Relaxed structures from a DFT study of AlH3(N(CH3)3) adsorbed on Al/Ru-terminated RuAl(110)

They can include metastable forms and reference structures, such as a clean host or a free molecule. Learned potentials proposed many of the starting structures, and made any amorphous part.

A slab (Al33C3H12NRu32), relaxed in rev-vdW-DF2 with the first 32 atoms held:
81
Lattice="10.3674 0 0 -3.4558 9.7744 0 0 0 25" pbc="T T F"
Ru 0.864 1.222 6
Al 3.456 1.222 6
Ru 6.048 1.222 6
Al 8.639 1.222 6
Al 0 3.665 6
Ru 2.592 3.665 6
Al 5.184 3.665 6
Ru 7.776 3.665 6
Ru -0.864 6.109 6
Al 1.728 6.109 6
Ru 4.32 6.109 6
Al 6.912 6.109 6
Al -1.728 8.553 6
Ru 0.864 8.553 6
Al 3.456 8.553 6
Ru 6.048 8.553 6
Al 0 0 8.116
Ru 2.592 0 8.116
Al 5.184 0 8.116
Ru 7.776 0 8.116
Ru -0.864 2.444 8.116
Al 1.728 2.444 8.116
Ru 4.32 2.444 8.116
Al 6.912 2.444 8.116
Al -1.728 4.887 8.116
Ru 0.864 4.887 8.116
Al 3.456 4.887 8.116
Ru 6.048 4.887 8.116
Ru -2.592 7.331 8.116
Al 0 7.331 8.116
Ru 2.592 7.331 8.116
Al 5.184 7.331 8.116
Ru 0.868 1.213 10.215
Ru 6.044 1.231 10.209
Al 8.641 1.224 10.216
Al 0 3.665 10.199
Ru 2.602 3.664 10.215
Al 5.183 3.665 10.215
Ru 7.772 3.67 10.212
Ru -0.869 6.111 10.212
Al 1.726 6.107 10.216
Ru 4.323 6.106 10.216
Al 6.911 6.11 10.22
Al -1.728 8.553 10.214
Ru 0.855 8.553 10.209
Al 3.455 8.553 10.193
Ru 6.051 8.551 10.216
Al 3.455 1.222 10.255
Al 5.151 0.024 12.274
Al 1.742 2.434 12.293
Al 6.926 2.421 12.346
Ru -0.865 2.478 12.293
Ru 0.831 4.876 12.293
Ru 6.037 4.879 12.298
Al 8.608 4.91 12.343
Ru -2.587 7.343 12.298
Al 0.027 7.324 12.347
Ru 2.618 7.347 12.286
Al 5.209 7.313 12.346
Ru 4.314 9.744 12.285
Al 10.355 0.03 12.36
Ru 4.36 2.489 12.444
Al 3.423 4.889 12.361
Ru -0.893 9.72 12.443
H 4.563 2.764 14.087
H -1.096 9.446 14.088
Al 3.312 1.321 14.439
H 6.369 0.319 15
H 1.912 8.611 14.981
H 2.319 2.007 15.508
C 2.223 9.472 15.591
N 4.493 0.494 15.981
H 5.628 2.265 16.225
H -0.184 8.549 16.171
H 2.748 9.106 16.492
C 4.941 1.641 16.812
C 0.124 9.409 16.779
H 2.692 0.216 17.059
H 4.067 2.239 17.101
H 5.459 1.272 17.713
H 0.641 9.052 17.685

A slab (Al33C3H12NRu32), relaxed in rev-vdW-DF2 with the first 32 atoms held:
81
Lattice="10.3674 0 0 -3.4558 9.7744 0 0 0 25" pbc="T T F"
Ru 0.864 1.222 6
Al 3.456 1.222 6
Ru 6.048 1.222 6
Al 8.639 1.222 6
Al 0 3.665 6
Ru 2.592 3.665 6
Al 5.184 3.665 6
Ru 7.776 3.665 6
Ru -0.864 6.109 6
Al 1.728 6.109 6
Ru 4.32 6.109 6
Al 6.912 6.109 6
Al -1.728 8.553 6
Ru 0.864 8.553 6
Al 3.456 8.553 6
Ru 6.048 8.553 6
Al 0 0 8.116
Ru 2.592 0 8.116
Al 5.184 0 8.116
Ru 7.776 0 8.116
Ru -0.864 2.444 8.116
Al 1.728 2.444 8.116
Ru 4.32 2.444 8.116
Al 6.912 2.444 8.116
Al -1.728 4.887 8.116
Ru 0.864 4.887 8.116
Al 3.456 4.887 8.116
Ru 6.048 4.887 8.116
Ru -2.592 7.331 8.116
Al 0 7.331 8.116
Ru 2.592 7.331 8.116
Al 5.184 7.331 8.116
Ru 0.874 1.221 10.215
Al 3.455 1.221 10.214
Ru 6.044 1.226 10.212
Al 8.64 1.221 10.199
Al -0.001 3.664 10.216
Ru 2.595 3.662 10.216
Al 5.183 3.666 10.22
Ru 7.771 3.667 10.212
Ru -0.873 6.109 10.209
Al 1.727 6.109 10.193
Ru 4.323 6.107 10.216
Al 6.912 6.11 10.215
Ru 6.052 8.544 10.215
Ru 0.861 8.561 10.209
Al 3.457 8.555 10.216
Al -1.728 8.553 10.255
Ru 7.775 0.034 12.293
Ru 4.309 2.435 12.298
Ru 9.471 2.432 12.293
Al 6.88 2.466 12.342
Al -1.701 4.88 12.347
Ru 0.891 4.903 12.286
Al 3.481 4.869 12.346
Ru 6.053 4.9 12.299
Ru 2.586 7.301 12.286
Al -0.033 7.354 12.276
Al -3.441 9.764 12.292
Al 1.743 9.752 12.347
Ru 2.633 0.046 12.444
Al 1.696 2.445 12.361
Ru 7.746 7.276 12.444
Al 5.172 7.361 12.36
H 2.831 0.323 14.088
H 7.549 6.998 14.088
Al -1.872 8.654 14.439
H 0.142 6.144 14.992
H 1.171 7.607 14.997
H -2.858 9.352 15.508
C 0.472 7.003 15.595
N -0.698 7.824 15.984
H -1.949 6.129 16.195
H 0.473 9.574 16.207
H 0.994 6.633 16.496
C -1.62 6.988 16.794
C -0.226 8.971 16.801
H -2.495 7.588 17.077
H -1.087 9.591 17.083
H -1.103 6.627 17.699
H 0.285 8.603 17.707

A slab (Al33C3H12NRu32), relaxed in rev-vdW-DF2 with the first 32 atoms held:
81
Lattice="10.3674 0 0 -3.4558 9.7744 0 0 0 25" pbc="T T F"
Ru 0.864 1.222 6
Al 3.456 1.222 6
Ru 6.048 1.222 6
Al 8.639 1.222 6
Al 0 3.665 6
Ru 2.592 3.665 6
Al 5.184 3.665 6
Ru 7.776 3.665 6
Ru -0.864 6.109 6
Al 1.728 6.109 6
Ru 4.32 6.109 6
Al 6.912 6.109 6
Al -1.728 8.553 6
Ru 0.864 8.553 6
Al 3.456 8.553 6
Ru 6.048 8.553 6
Al 0 0 8.116
Ru 2.592 0 8.116
Al 5.184 0 8.116
Ru 7.776 0 8.116
Ru -0.864 2.444 8.116
Al 1.728 2.444 8.116
Ru 4.32 2.444 8.116
Al 6.912 2.444 8.116
Al -1.728 4.887 8.116
Ru 0.864 4.887 8.116
Al 3.456 4.887 8.116
Ru 6.048 4.887 8.116
Ru -2.592 7.331 8.116
Al 0 7.331 8.116
Ru 2.592 7.331 8.116
Al 5.184 7.331 8.116
Ru 0.868 1.213 10.214
Ru 6.044 1.23 10.209
Al 8.641 1.224 10.216
Al 0 3.665 10.199
Ru 2.602 3.664 10.215
Al 5.183 3.665 10.215
Ru 7.772 3.669 10.212
Ru -0.869 6.111 10.212
Al 1.727 6.107 10.216
Ru 4.323 6.106 10.216
Al 6.911 6.109 10.22
Al -1.728 8.553 10.214
Ru 0.855 8.553 10.209
Al 3.455 8.553 10.193
Ru 6.052 8.551 10.216
Al 3.455 1.222 10.255
Al 5.151 0.024 12.276
Al 1.742 2.433 12.292
Al 6.926 2.421 12.346
Ru -0.865 2.478 12.293
Ru 0.831 4.876 12.293
Ru 6.037 4.879 12.299
Al 8.608 4.909 12.342
Ru -2.587 7.343 12.298
Al 0.027 7.324 12.347
Ru 2.618 7.347 12.286
Al 5.209 7.313 12.346
Ru 4.314 9.744 12.286
Al -0.012 0.03 12.36
Ru 4.36 2.49 12.444
Al 3.423 4.889 12.361
Ru -0.893 9.72 12.443
H 4.559 2.764 14.09
H -1.097 9.443 14.086
Al 3.309 1.324 14.438
H 6.364 0.33 15.011
H 1.912 8.62 14.985
H 2.316 2.015 15.506
C 2.218 9.481 15.598
N 4.484 0.499 15.985
H 5.614 2.272 16.236
H -0.188 8.549 16.167
H 2.741 9.114 16.499
C 4.926 1.646 16.819
C 0.116 9.41 16.778
H 2.681 0.213 17.055
H 4.049 2.242 17.103
H 5.44 1.277 17.723
H 0.63 9.053 17.686

A slab (Al33C3H12NRu32), relaxed in rev-vdW-DF2 with the first 32 atoms held:
81
Lattice="10.3674 0 0 -3.4558 9.7744 0 0 0 25" pbc="T T F"
Ru 0.864 1.222 6
Al 3.456 1.222 6
Ru 6.048 1.222 6
Al 8.639 1.222 6
Al 0 3.665 6
Ru 2.592 3.665 6
Al 5.184 3.665 6
Ru 7.776 3.665 6
Ru -0.864 6.109 6
Al 1.728 6.109 6
Ru 4.32 6.109 6
Al 6.912 6.109 6
Al -1.728 8.553 6
Ru 0.864 8.553 6
Al 3.456 8.553 6
Ru 6.048 8.553 6
Al 0 0 8.116
Ru 2.592 0 8.116
Al 5.184 0 8.116
Ru 7.776 0 8.116
Ru -0.864 2.444 8.116
Al 1.728 2.444 8.116
Ru 4.32 2.444 8.116
Al 6.912 2.444 8.116
Al -1.728 4.887 8.116
Ru 0.864 4.887 8.116
Al 3.456 4.887 8.116
Ru 6.048 4.887 8.116
Ru -2.592 7.331 8.116
Al 0 7.331 8.116
Ru 2.592 7.331 8.116
Al 5.184 7.331 8.116
Ru 0.874 1.22 10.215
Al 3.455 1.22 10.215
Ru 6.044 1.226 10.212
Al 8.64 1.221 10.199
Al -0.001 3.663 10.216
Ru 2.595 3.662 10.216
Al 5.183 3.666 10.22
Ru 7.771 3.667 10.212
Ru -0.873 6.109 10.209
Al 1.727 6.109 10.193
Ru 4.324 6.107 10.216
Al 6.912 6.109 10.214
Ru 6.053 8.543 10.215
Ru 0.861 8.561 10.209
Al 3.458 8.554 10.216
Al -1.728 8.553 10.255
Ru 7.776 0.034 12.293
Ru 4.309 2.434 12.298
Ru 9.472 2.432 12.293
Al 6.88 2.465 12.342
Al -1.701 4.879 12.346
Ru 0.891 4.902 12.286
Al 3.481 4.869 12.346
Ru 6.052 4.899 12.298
Ru 2.586 7.3 12.285
Al -0.033 7.353 12.275
Al -3.44 9.763 12.293
Al 1.743 9.751 12.347
Ru 2.633 0.044 12.446
Al 1.696 2.444 12.361
Ru 7.746 7.275 12.441
Al 5.172 7.361 12.36
H 2.838 0.309 14.093
H 7.536 6.995 14.082
Al -1.871 8.645 14.439
H 0.158 6.136 14.972
H 1.175 7.607 15.003
H -2.857 9.336 15.512
C 0.477 6.99 15.589
N -0.702 7.797 15.98
H -1.939 6.088 16.157
H 0.452 9.554 16.238
H 0.995 6.612 16.488
C -1.624 6.942 16.771
C -0.244 8.934 16.819
H -2.507 7.53 17.052
H -1.112 9.54 17.108
H -1.113 6.575 17.677
H 0.268 8.554 17.719

A slab (Al33C3H12NRu32), relaxed in rev-vdW-DF2 with the first 32 atoms held:
81
Lattice="10.3674 0 0 -3.4558 9.7744 0 0 0 25" pbc="T T F"
Ru 0.864 1.222 6
Al 3.456 1.222 6
Ru 6.048 1.222 6
Al 8.639 1.222 6
Al 0 3.665 6
Ru 2.592 3.665 6
Al 5.184 3.665 6
Ru 7.776 3.665 6
Ru -0.864 6.109 6
Al 1.728 6.109 6
Ru 4.32 6.109 6
Al 6.912 6.109 6
Al -1.728 8.553 6
Ru 0.864 8.553 6
Al 3.456 8.553 6
Ru 6.048 8.553 6
Al 0 0 8.116
Ru 2.592 0 8.116
Al 5.184 0 8.116
Ru 7.776 0 8.116
Ru -0.864 2.444 8.116
Al 1.728 2.444 8.116
Ru 4.32 2.444 8.116
Al 6.912 2.444 8.116
Al -1.728 4.887 8.116
Ru 0.864 4.887 8.116
Al 3.456 4.887 8.116
Ru 6.048 4.887 8.116
Ru -2.592 7.331 8.116
Al 0 7.331 8.116
Ru 2.592 7.331 8.116
Al 5.184 7.331 8.116
Ru 0.855 1.222 10.209
Al 3.455 1.222 10.193
Ru 6.052 1.22 10.216
Al 8.64 1.223 10.215
Ru 2.589 3.674 10.209
Al 5.185 3.667 10.216
Ru 7.78 3.657 10.215
Ru -0.854 6.108 10.215
Al 1.727 6.109 10.214
Ru 4.316 6.113 10.212
Al 6.912 6.109 10.199
Ru 0.867 8.55 10.216
Al -1.729 8.551 10.216
Al 3.455 8.553 10.22
Ru 6.043 8.555 10.212
Al -0.001 3.666 10.255
Ru 2.618 0.016 12.286
Ru 7.78 0.013 12.298
Ru 4.314 2.413 12.286
Al 1.695 2.467 12.276
Al -1.713 4.877 12.292
Al 3.471 4.864 12.346
Ru 6.048 4.921 12.293
Ru 2.582 7.322 12.298
Ru 7.743 7.32 12.293
Al 5.152 7.353 12.342
Al -3.429 9.768 12.347
Al 1.753 9.757 12.346
Ru 9.475 2.389 12.444
Al 6.9 2.474 12.361
Ru 0.905 4.933 12.444
Al -0.033 7.332 12.36
H 9.279 2.111 14.088
H 1.101 5.215 14.087
Al -0.143 3.768 14.439
H 1.879 1.262 14.993
H 2.904 2.727 14.995
H -1.129 4.463 15.509
C 2.207 2.123 15.595
N 1.036 2.941 15.983
H -0.211 1.243 16.199
H 2.202 4.696 16.202
H 2.731 1.755 16.495
C 0.116 2.104 16.796
C 1.506 4.091 16.798
H -0.76 2.702 17.078
H 0.643 4.707 17.081
H 0.635 1.747 17.702
H 2.02 3.725 17.703
